Computed values

When FeMn2Ni (P2/m) (on the lattice of FePd2Ni) is calculated with SCAN+rVV10, the magnetic moment per atom is 2.79 μ_B/atom. We ran OFR2 on Cu2HfSSe2 (C2/m) and found that its mean atomic volume is 19.6 Å³ per atom. When AlAsIn$_{3}$N$_{3}$ (No. 6) (ε$_{biax}$ = +2.4% in the (100) plane) is calculated with DFT-LDA, the energy relative to the unstrained structure is 13.13 meV per atom and the mean biaxial stress (tension positive) is 5.122 GPa. When ordered Sn$_{0.5}$Ge$_{0.5}$O$_{2}$ (No. 65) is calculated with DFT (PBEsol) (remark: without LO-TO splitting), the highest-frequency Γ mode without LO–TO splitting is 774 cm^-1. We ran optPBE-vdW on Hf3Zr3PtLi (R3) and found that its mean atomic volume is 20.6 Å³ per atom. When CrRhNi6 (P4/mmm) is calculated with PBEsol+DMFT, the calculated band-gap energy is 0.00 eV. We ran mBEEF on Eu$_{2}$O$_{2}$Se (No. 164) and found that its density of states N(E) averaged over approximately E$_{F}$ ± 0.2 eV is 0.958 states/eV per atom, its spin polarisation in the vicinity of the Fermi level is 97.88 % and its max. atomic spin moment m$_{s}$ is 6.227 μB. We ran hybrid DFT (HSE06) on Ga$_{2}$GeMgN$_{4}$ (No. 25) and found that its mean atomic volume is 11.6 Å³ per atom. When Na2Ba2UO2S4 (P-1) (+1.2% uniaxial strain along [001]) is calculated with DFT (PBEsol) (remark: doubtful), the electron band mass is 6.34 mₑ. We ran rVV10 on C$_{4}$H$_{10}$O (No. 1) (at p = 3 GPa) and found that its maximum distance from C to its first-shell neighbors is 1.104 Å. We ran DFT-LDA on NbSe$_{5}$W (No. 11) (+2.4% biaxial strain in (100), no Poisson relaxation) and found that its density of states N(E) averaged over approximately E$_{F}$ ± 0.4 eV is 0.220 states/eV per atom. When CTi$_{6}$ (No. 162) is calculated with DFT-LDA, the mean atomic volume is 14.9 Å³ per atom. When PtVMoSe6 (Cm) is calculated with rev-vdW-DF2, the density of states N(E) averaged over approximately E$_{F}$ ± 0.2 eV is 0.308 states/eV per atom. We ran DFT (r2SCAN) on CsF$_{2}$I (No. 166) and found that its density is 3.771 g/cm3, its average distance from each atom to its closest neighbor is 2.333 Å, its lattice parameter a is 4.981 Å, its lattice constant c is 18.31 Å and its average of the 2 shortest interatomic distances from the I site is 2.101 Å. We ran DFT (r2SCAN) on Cu$_{2}$In$_{2}$Mg$_{3}$ (No. 166) and found that its bulk modulus is 61 GPa. We ran DFT (PBEsol) on Ti2Ru4Ni2B (I4/mmm) and found that its bulk modulus is 256 GPa.